The band of the antisymmetric C-H stretch of CH3 bonded to O (2 modes per cell) at the reacting site before the step OMe* + H* → MeOH (earlier: MeOH dissociates at a bond to H) on clean (0001) surface of ruthenium (1.0 nm² surface cell) was studied in rev-vdW-DF2 (remark: not checked against measurements), where its infrared intensity (per cell, field normal to the surface) equals 0.0 km/mol.

An N atom (in C7H12HfNO2; bonded to 2 C and Hf; accepting an H bond from O) of the adsorbed product of the step O-Hf(C5H5)(NMe2)2* + H2O2 → O-Hf(C5H5)(NMe2)(OOH)* + HNMe2 (earlier: HfCp(NMe2)3 binds at O-H and loses NMe2 as HNMe2) on α-cristobalite SiO2(101) with 4.9 single silanols per nm² (coverage 0.61 per nm²) was studied in r2SCAN ΔSCF on r2SCAN+rVV10 geometries (remark: not checked against measurements; the product may have lower forms), where its core-level N 1s binding-energy shift (relative to N bonded to 2 C and Hf in gaseous HfCp(NMe2)3, a mean over 3 such atoms) equals 0.34 eV, its initial-state part of the N 1s shift (relative to N bonded to 2 C and Hf in gaseous HfCp(NMe2)3, a mean over 3 such atoms) equals 0.84 eV and its final-state (screening) part of the N 1s shift (relative to N bonded to 2 C and Hf in gaseous HfCp(NMe2)3, a mean over 3 such atoms) equals -0.50 eV.

Within rev-vdW-DF2//r2SCAN+rVV10, the etch step (*N)SiF3 + H2O(g) → *NH + SiF3(OH)(g) (H2O breaking the last Si-N back bond; once the site has reacted with 2 HF; the site also has a dative bond to *NH2) on β-Si3N4(10-10) with 4.5 NH2 and 4.5 NH per nm² (1.32 nm² cell) (remark: r2SCAN+rVV10 missed its lab check on barriers; a higher saddle may lie on the way; the by-product is still bonded) is found to have a reverse barrier (from the adsorbed products) of 1.20 eV and an overall barrier (largest rise from any state to a later one, desorption included) of 1.00 eV.

Within r2SCAN+rVV10, Ge(111), with one Cl on each top Ge atom, after adsorbing 1.6 Cl per nm² (1.25 nm² cell) (remark: a rebuilt layer, which a real surface needn't reach) is found to have a number of broken back bonds in the cell of 1.

Sr on Hf's site next to interstitial H in HfZrO4 [Pc] (polar orthorhombic phase, Hf and Zr in alternate (001) planes, charge -3, atom: O with 2 Zr at 2.04 to 2.23 Å, 1 Hf at 2.12 Å, 1 Sr at 2.36 Å and 2 O at 2.38 to 2.39 Å, 2.3 Å from the defect) was studied in HSE06 ΔSCF on r2SCAN geometries (remark: such values missed their lab check), where its core-level O 1s binding-energy shift (relative to the same site in the perfect crystal) equals -0.64 eV and its core-level O 1s binding-energy shift (relative to the mean over O's sites in the perfect crystal) equals -0.88 eV.

oxidation of SiH(NH2)2-H at its Si-H bond by HO2⁻ in aqueous solution (cluster model of H-rich nitride or polysilazane) (extra explicit H2O: 3, etchant: 1 mol/L, reaction type: multistep oxidation) was studied in ωB97M-V/SMD//B3LYP-D4 (remark: this method missed its lab check), where its electronic energy of the third intermediate relative to the separated reactants (adduct) equals -95.9 kJ/mol and its electronic energy of the product complex relative to the separated reactants equals -504.1 kJ/mol.

Within r2SCAN+rVV10, a neutral Zn atom on Ga's site in clean GaAs(001)-c(4×4)β, strained by −3.0% in its plane (1.20 nm² supercell) is found to have a mean length of the Zn atom's bonds to the host (in the third atomic layer) of 2.45 Å, a mean length of the Zn atom's bonds to the host (in the fifth atomic layer) of 2.41 Å, a mean length of the Zn atom's bonds to the host (in the seventh atomic layer) of 2.41 Å and a mean length of the Zn atom's bonds to the host (in the ninth atomic layer) of 2.40 Å.

The As interstitial in cubic ZnTe (chemical potentials referenced to the elemental phases) was studied in r2SCAN+rVV10 with HSE06 band edges + a polaron self-interaction correction (remark: a lower state may be missing; not checked against measurements), where its formation energy with Fermi level in mid gap equals 3.06 eV and its most stable charge with Fermi level in mid gap equals 0.00 e.

Ta on Si's site in 4H-SiC [P63mc] (4H polytype, charge -1, spin 1, on the quasi-cubic site of Si, about C3v symmetry) was studied in r2SCAN on HSE06 geometries, where its net spin on all the C atoms equals 0.47 electrons, its net spin on all the Si atoms equals 0.52 electrons and its net spin on all the Ta atoms equals 1.01 electrons.

Within r2SCAN (VASP), Li substituting for Cd at the I2 intrinsic stacking fault on (0001) in CdSe [P63mc] (q = -1) (remark: not checked against measurements; uncertain by about 0.01 eV from the potential step across the fault) is found to have a segregation energy (on the site nearest the fault plane, negative if bound, from the side of the polar fault on which the guest's energy is lower) of 0.021 eV and a segregation energy (on the lowest site near the fault, negative if bound, from the side of the polar fault on which the guest's energy is lower) of 0.003 eV.

the transition state of the gas-phase ligand exchange IrCl3 + SiH2I2 → IrCl2I + SiH2ClI (triplet path) was studied in ωB97X-D3(BJ), where its magnitude of the imaginary frequency equals 79 cm-1, its total Hirshfeld charge on the first reactant's atoms equals -0.12 e and its net spin population on the first reactant's atoms equals 1.88.

Within RPBE//r2SCAN+rVV10, the reaction Al(Me2amd)2* + F* + H(Me2amd)(g) → Al(Me2amd)3* + HF(g) (Me2amd = N,N'-dimethylacetamidinate) at a top Al atom (originally bonded to 3 F and 3 O) on fluorinated α-phase Al2O3(0001) with 10.2 F per square nanometre (rebuilt surface, 1.37 nm² simulation cell) (remark: not checked against measurements; a state may be metastable; the surface has many rebuilt forms, and lower ones may exist) is found to have a reaction energy of the ligand's uptake of 2.59 eV.